Computed values

According to ωB97M-V with measured sublimation enthalpies and rev-vdW-DF2's formation energy of the solid, the reaction Al(CH3CH(CH2)CH3)3(g) + Ru(chd)(CO)3(g) → RuAl(s) + chd(g) + 3 CH3C(CH2)CH3(g) + 3 CO(g) + 3/2 H2(g) (chd: 1,3-cyclohexadiene) (remark: this method missed its lab check) has an enthalpy change of the reaction at 298 K of 2.11 eV.

At the CCSD(T) with measured sublimation enthalpies level, the reaction Ir(MeCp)(chd)(g) + 41/3 O2(g) → Ir(s) + 12 CO2(g) + 25/6 H2(g) + 10/3 H2O(g) (chd: 1,3-cyclohexadiene) shows an enthalpy change of the reaction at 298 K of -59.00 eV.

According to ωB97M-V with measured sublimation enthalpies, the reaction Rh(MeCp)(chd)(g) + 11/2 O3(g) → Rh(s) + C6H6(g) + 6 CO2(g) + 9/2 H2O(g) (chd: 1,3-cyclohexadiene) (remark: this method missed its lab check) has an enthalpy change of the reaction at 298 K of -47.06 eV.

At the CCSD(T) with measured sublimation enthalpies level, the reaction PtF6(g) + 3 H2O(g) → Pt(s) + 3/2 O2(g) + 6 HF(g) shows an enthalpy change of the reaction at 298 K of -3.98 eV.

At the CCSD(T) with measured sublimation enthalpies level, the reaction Cu(P(CH3)3)Cp(g) + 1/3 (CH3)2NNH2(g) → Cu(s) + CpH(g) + P(CH3)3(g) + 1/3 CH3NCH2(g) + 1/6 N2(g) shows an enthalpy change of the reaction at 298 K of 0.25 eV.

At the ωB97M-V with measured sublimation enthalpies and rev-vdW-DF2's formation energy of the solid level, the reaction Co(iPr-amd)2(g) + 2/3 Si3H8(g) → CoSi2(s) + 2 CH3CH(CH3)NCCH2(g) + 2 CH3CN(g) + C2H4(g) + 17/3 H2(g) (iPr-amd: N,N'-diisopropylacetamidinate) (remark: this method missed its lab check) shows an enthalpy change of the reaction at 298 K of 4.05 eV.

According to ωB97M-V with measured sublimation enthalpies and rev-vdW-DF2's formation energy of the solid, the reaction Sc(MeCp)3(g) + SiH2Cl2(g) → ScSi(s) + 3 cyclo[C(CH2)CHCHCHCH](g) + 3/2 H2(g) + 2 HCl(g) (remark: this method missed its lab check) has an enthalpy change of the reaction at 298 K of 6.95 eV.

At the ωB97M(2) with measured sublimation enthalpies level, the reaction WF6(g) + 2 (CH3)2NNH2(g) → W(s) + 2 CH3NCH2(g) + N2(g) + 6 HF(g) (remark: the same calculation in ωB97M-V missed its lab check) shows an enthalpy change of the reaction at 298 K of 2.34 eV.

According to CCSD(T) with measured sublimation enthalpies, the reaction Ni(CH2CHCH2)2(g) → Ni(s) + 4/3 CH3CHCH2(g) + C2H2(g) has an enthalpy change of the reaction at 298 K of 0.86 eV.

According to CCSD(T) with measured sublimation enthalpies, the reaction MoCp2Cl2(g) + 5/7 (CH3)3CNH2(g) → Mo(s) + 16/7 CpH(g) + 5/7 CH3CN(g) + 2 HCl(g) has an enthalpy change of the reaction at 298 K of 2.68 eV.

At the ωB97M-V with measured sublimation enthalpies and rev-vdW-DF2's formation energy of the solid level, the reaction 2 MoOCl4(g) + Si2H6(g) → MoSi2(s) + MoO2Cl2(g) + 3 Cl2(g) + 3 H2(g) (remark: this method missed its lab check) shows an enthalpy change of the reaction at 298 K of 2.58 eV.

According to CCSD(T) with measured sublimation enthalpies and rev-vdW-DF2's formation energy of the solid, the reaction 2 Ni(PF3)4(g) + 27 Al(CH3)3(g) + 57/2 H2(g) → Ni2Al3(s) + 24 Al(CH3)2F(g) + 33 CH4(g) + 8 PH3(g) has an enthalpy change of the reaction at 298 K of -43.27 eV.

At the CCSD(T) with measured sublimation enthalpies and rev-vdW-DF2's formation energy of the solid level, TiSi₂ deposition via 8 Ti(CH₃)Cl₃(g) + 2 SiH₄(g) → TiSi₂(s) + 3 TiCl₄(g) + 4 TiCl₃(g) + 8 CH₄(g) shows an enthalpy change of the reaction at 298 K of -4.22 eV.